{"compound": "film of amorphous SiO2 on GaN", "method": "r²SCAN", "remark": "a learned potential made the glass", "insulator density [g/cm³]": 2.31, "insulator's optical permittivity": 2.18}
{"compound": "BeSe (110)/Ge (110) heterojunction, coincidence cell 2", "method": "r2SCAN+rVV10 with HSE06 band edges", "valence offset (film less substrate) [eV]": -1.52, "conduction offset (film less substrate) [eV]": 1.14}
{"compound": "Ag (110) contact to tetragonal GeO2 (110), coincidence cell 2", "method": "r2SCAN+rVV10 with HSE06 band edges", "remark": "this method failed a lab check: a barrier's change between two metals on one substrate", "electron barrier [eV]": 0.123, "hole barrier [eV]": 3.63}
{"compound": "chalcopyrite As2BeGe", "method": "derived from HSE06 and from an estimate of the branch point (r2SCAN+rVV10)", "shifted height of the branch point above the valence-band top [eV]": 0.198}